Formula & Symmetry & Case & Functional & Remark & Result \\
\hline
bare (111) facet of bixbyite-structured Y$_2$O$_3$ & - & reaction Y* + 3 CH3COOH(g) → Y vacancy holding 3 H + Y(CH3COO)3(g) at a top Y atom (originally bonded to 5 O), periodic surface cell, 1.94 nm² in area & HSE06-D3(BJ)//r²SCAN+rVV10 & r2SCAN+rVV10 missed its lab check on which materials etch & overall reaction energy per atom removed -0.86 eV \\
reaction of adsorbed MoOCl$_3$ with adsorbed H to give adsorbed MoOCl$_2$ and adsorbed HCl on Mo(110) pre-covered with 10.7 H atoms per nm² & - & slab area 1.12 × 10⁻¹⁴ cm² per cell & harmonic transition-state theory on r²SCAN+rVV10//rev-vdW-DF2 & the same calculation in rev-vdW-DF2 missed its lab check on clean surfaces' barriers; it may split as it lands; the barrier may be too high, as the path starts above the reactants' lowest state; the path's real top is probably higher; only an estimate, as no saddle converged; may be too fast, as any rise to the separated fragments isn't counted & log10 of the forward rate constant in s⁻¹ (200 °C, per site at unit coverages) -12.5; log10 of the forward rate constant in s⁻¹ (300 °C, per site at unit coverages) -7.5; log10 of the forward rate constant in s⁻¹ (400 °C, per site at unit coverages) -4.0 \\
gaseous W(C2H4)(CO)4 & - & name: tetracarbonyl(ethylene)tungsten & binary-encounter-Bethe (BEB) theory on G0W0 levels//ωB97X-D3(BJ) & not checked against measurements & total electron-impact ionization cross section at 8 eV 0.0507 Å²; total electron-impact ionization cross section at 10 eV 1.05 Å²; total electron-impact ionization cross section at 12 eV 2.17 Å²; total electron-impact ionization cross section at 15 eV 3.93 Å²; total electron-impact ionization cross section at 20 eV 8.59 Å²; total electron-impact ionization cross section at 30 eV 15.9 Å² \\
amorphous In-Ga oxide (In:Ga = 1:1) & - & O atom (bonded to 1 In and 2 Ga; 2.82 Å from the defect) at an O vacancy holding one H (charge +1; as H on metal; the missing O was bonded to 1 In and 2 Ga; nearest metals Ga at 1.6 Å, In at 2.2 Å, Ga at 2.8 Å, In at 3.4 Å and Ga at 3.6 Å) & DFT (r2SCAN) & not checked against measurements; a learned potential made the glass; includes a lasting rearrangement of the glass; without the cell's charged background, about 0.2 eV higher per unit of positive charge; with the core hole its sign may differ & initial-state O 1s binding-energy shift (relative to its element's mean in the defect-free film) 0.30 eV; initial-state O 1s binding-energy shift (relative to the same atom without the defect) 0.16 eV \\
bare rutile TiO2(110) & - & recoil ejection of O from the surface, kick 50° from the outward normal at a random open azimuth to the O atom, which has 2 O-Ti bonds to the surface and is outermost, 1.15 nm² cell at 0 K & RPBE on r²SCAN geometries & not checked against measurements & frozen-atom removal energy (to take neutral O far away with every atom frozen) 7.58 eV \\
non-crystalline In–Ga–Zn oxide with [In]:[Ga]:[Zn] = 3:2:1 & - & O atom (bonded to 1 In and 2 Ga; 3.00 Å from the defect) at interstitial H (charge -1; as a hydroxyl; nearest metals Ga at 2.5 Å, In at 2.6 Å, Zn at 2.6 Å, Zn at 3.0 Å and In at 3.1 Å) & HSE06 on r²SCAN geometries & such values missed their lab check; a learned potential made the glass; it may ionize in a larger cell; metals trap two of the electrons, and in HSE06 such forms are almost never as stable as charge +1; includes a lasting rearrangement of the glass; the sign means little, as η is near 1 & quadrupole coupling C_Q of ¹⁷O 4.21 MHz \\
monoclinic zirconia & P2$_1$/c & gold substituting for zirconium, spin state with total moment 1 μB for defect charge +2 and 0 μB for defect charge +1, metastable form of the defect at charge +1 & DD-r²SCAN & the host also self-traps holes; such values missed their lab check & vertical photoionization energy (hole release from charge +2) 2.02 eV \\
an α-In2Se3-type monolayer of AlInSe2Te (Se-Al-Te-In-Se from the bottom) & - & the polar form is the one with its fourfold metal below, uniform polarization reversal at fixed lattice, starting with the fourfold metal below and sixfold above, s is the path length over all atoms & r²SCAN+rVV10 & not checked against measurements & energy relative to the start at s = 2.68 Å 8.0 meV per 5-atom cell; energy relative to the start at s = 3.1 Å 32.2 meV per 5-atom cell; energy relative to the start at s = 3.51 Å 43.8 meV per 5-atom cell; energy relative to the start at s = 3.89 Å 35.4 meV per 5-atom cell; energy relative to the start at s = 4.28 Å 13.4 meV per 5-atom cell; energy relative to the start at s = 4.66 Å -8.3 meV per 5-atom cell \\
amorphous In-Ga-Zn oxide (In:Ga:Zn = 2:3:1) & - & O atom (bonded to 1 In and 2 Ga; 2.33 Å from the defect) at an O vacancy with one H 2.9 Å away (charge -1; as H on metal; the missing O was bonded to 1 In and 2 Ga; the metals nearest to the vacant site are Ga at 1.4 Å, Ga at 1.6 Å, In at 2.2 Å, Ga at 2.8 Å and Ga at 3.5 Å) & LAK on r²SCAN geometries & such values missed their lab check; a learned potential made the glass; metals trap two of the electrons, and in HSE06 such forms are almost never as stable as charge +1 & quadrupole coupling C_Q of ¹⁷O 5.52 MHz \\
ZrSiO4 & I41/amd & Ru migration by the interstitial mechanism, path: the lowest for long-range travel, charge +1 & hybrid DFT (HSE06) & a change of spin could lower the barrier; not checked against measurements & migration barrier 1.36 eV \\
non-crystalline In–Ga–Zn oxide with [In]:[Ga]:[Zn] = 2:1:1 & - & 11 non-hydroxyl O atoms (those within 4 Å of the defect) at interstitial H (charge -1; as a hydroxyl; nearest metals Ga at 2.2 Å, Zn at 2.3 Å, In at 2.4 Å, In at 3.0 Å and In at 3.0 Å) & DFT (r2SCAN) & not checked against measurements; a learned potential made the glass; it may ionize in a larger cell; metals trap two of the electrons, and in HSE06 such forms are almost never as stable as charge +1; without the cell's charged background, about 0.2 eV higher per unit of positive charge & mean initial-state O 1s binding-energy shift (relative to the same atoms without the defect) 0.02 eV \\
dissociation of adsorbed CH$_3$CH(CH$_3$)OH into adsorbed CH$_3$C(CH$_3$)OH and H on the Rh(111) surface precovered with 1.9 MeCp ligands per nm² & - & slab area 1.57 × 10⁻¹⁴ cm² per cell & rev-vdW-DF2 & this method missed its lab check on clean surfaces' barriers & activation barrier from the adsorbed reactant 0.79 eV \\